Computed values

Formula  Symmetry  System  Method  Remark  Result
trigonal Ge<sub>5</sub>C  P-3m1  neutral C self-interstitial, 36-atom simulation cell  LDA  doubtful  net spin magnetization integrated over the cell 0.000 μ_B
rhombohedral Al<sub>6</sub>BAs<sub>7</sub>  R3m  neutral As vacancy (site 4 of 7), 56-atom simulation cell  PBEsol  doubtful  net spin magnetization integrated over the cell 0.976 μ_B
tetragonal Al<sub>8</sub>Cr  I4/mmm  neutral Cr-on-Al antisite (next to 11 Al and 1 Cr), 27-atom simulation cell  r2SCAN  doubtful  net spin magnetization integrated over the cell 11.46 μ_B
NaGeSbO5  C2/c  Ga substituting for Ge, 1 in 6  PBEsol  -  net spin magnetization integrated over the cell 0.946 μ_B; maximum atom-resolved spin moment 0.158 μ_B
orthorhombic perovskite yttrium orthoscandate  -  Sc-site Fe, x_Fe = 25%  SCAN+rVV10  -  net spin magnetization integrated over the cell 5 μ_B; maximum atom-resolved spin moment 4.126 μ_B
GaInO<sub>3</sub> II  -  O-site As (4-fold site), site fraction 1/18  v2-sregTM  -  net spin magnetization integrated over the cell 1.001 μ_B; maximum atom-resolved spin moment 0.310 μ_B
B2 iron monoaluminide  -  Al-site Hg, x_Hg = 6.25%  r2SCAN  -  net spin magnetization integrated over the cell 34 μ_B; maximum atom-resolved spin moment 2.350 μ_B
perovskite calcium titanium oxide  Pnma  Ti-site Ta, x_Ta = 25%  PBEsol  doubtful  net spin magnetization integrated over the cell 0.137 μ_B; maximum atom-resolved spin moment 0.033 μ_B
rhombohedral CrCoLa<sub>2</sub>O<sub>6</sub>  R-3  neutral Cr vacancy, 40-atom simulation cell  PBEsol+SOC  -  net spin magnetization integrated over the cell 6.021 μ_B; maximum atom-resolved spin moment 2.087 μ_B; largest absolute orbital contribution to an atom's magnetic moment 0.028 μ_B
CaAl2O4  P21/m  H substituting for O (site 3 of 4), 12.5% H  TPSS  -  net spin magnetization integrated over the cell 1 μ_B; maximum atom-resolved spin moment 0.141 μ_B
wolframite-type NiMoO4  P2/c  Co substituting for Mo, 1 in 4  PBEsol  -  net spin magnetization integrated over the cell 6.915 μ_B; maximum atom-resolved spin moment 1.062 μ_B
SnMnS<sub>4</sub>  -  neutral Sn vacancy in a sheet, 36-atom simulation cell  LDA  doubtful: the moment doesn't fit the electron count, so bands are partly filled on this k-mesh  net spin magnetization integrated over the cell 17.47 μ_B; maximum atom-resolved spin moment 3.115 μ_B
monoclinic SnSi<sub>10</sub>C  Pm  neutral Si vacancy (site 1 of 10), 48-atom simulation cell  r2SCAN  doubtful  net spin magnetization integrated over the cell 0.000 μ_B; maximum atom-resolved spin moment 0.000 μ_B
tetragonal Ag<sub>6</sub>SiSO<sub>8</sub>  I4<sub>1</sub>/amd  Ag-site Mn (4-fold site), site fraction 1/12  r2SCAN  doubtful: the moment doesn't fit the electron count, so bands are partly filled on this k-mesh  net spin magnetization integrated over the cell 4.982 μ_B; maximum atom-resolved spin moment 4.349 μ_B
Ca5As4P4  C2/m  neutral Ca vacancy (site 2 of 3), 26-atom cell  v2-sregTM  -  net spin magnetization integrated over the cell 1.999 μ_B; maximum atom-resolved spin moment 0.193 μ_B
Cd5S2Se3  Cm  Al substituting for Cd (site 4 of 5), 1 in 15  MS2  doubtful: the moment doesn't fit the electron count, so bands are partly filled on this k-mesh  net spin magnetization integrated over the cell 0.555 μ_B; maximum atom-resolved spin moment 0.035 μ_B